First-principles data

| Crystal | Symmetry | Case | Functional | Remark | Result |
|---|---|---|---|---|---|
| ordered Cs₀.₇₅K₀.₂₅Cl | Cmmm | - | HSE06 | - | calculated widest gap in the density of states around EF 6.081 eV; calculated occupied-unoccupied gap 6.081 eV |
| ordered Ga₂.₅Al₀.₅N₂P | R3 | - | DSH | - | calculated widest gap in the density of states around EF 1.533 eV; calculated occupied-unoccupied gap 1.533 eV |
| FeCo5Ni2 | I4/mmm | (100) surface, 3.5 Å film | PBEsol+SOC | - | density of states N(E) averaged over approximately EF ± 0.2 eV 1.454 states/eV per atom; highest spin moment of any atom 2.894 Bohr magnetons; maximum absolute site-resolved orbital moment m_orb 0.102 Bohr magnetons |
| Si1 Ti1(100) surface | Cmmm | 9.0 Å thick | r2SCAN | - | specific surface energy 1.6 J/m^2 |
| Pd5Ag2 | C2/c | (001) surface, 7.1 Å film | PBEsol | - | specific surface energy 1.8 J/m^2 |
| Al2 C2 V3 W1 | P3m1 | neutral W vacancy, 32 atoms/cell | PBEsol | - | density of states N(E) averaged over approximately EF ± 0.4 eV 0.514 states/eV per atom |
| ordered Hf₀.₇₅Zr₀.₂₅SeH₂ | R3m | - | r2SCAN | - | directional harmonic mean hole mass ⟨1/mh*⟩⁻¹ 1.152 m_0; mixing energy relative to HfSeH₂ and ZrSeH₂ in the R3m structure -0.375 meV atom⁻¹ |
| Ce1 Ga1 O3(001) surface | Pnma | 8.1 Å thick | PBEsol | - | density of states N(E) averaged over approximately EF ± 0.2 eV 1.473 states/eV per atom; degree of spin polarisation around EF 87.05 %; highest spin moment of any atom 0.551 Bohr magnetons |
| Co1 Ga2 Zr6 | P6̄2m | Ta replacing Zr (14-fold site), x_Ta = 5.56% | PBEsol | - | density of states N(E) averaged over approximately EF ± 0.4 eV 1.014 states/eV per atom |
| Ti1 W4 | I4/m | - | EAM (force field) | without LO-TO splitting | highest optical phonon frequency at Γ 290 1/cm |
| As1 Pt5 Zn1 | P4/mmm | P replacing As, site fraction 1/4 | MS0 | doubtful: it includes the strain energy of another functional's geometry | energy of substitution -0.3 eV |
| S2 Se1 Zn3 | P6₃mc | - | r2SCAN+rVV10 | - | calculated widest gap in the density of states around EF 2.187 eV; calculated occupied-unoccupied gap 2.187 eV |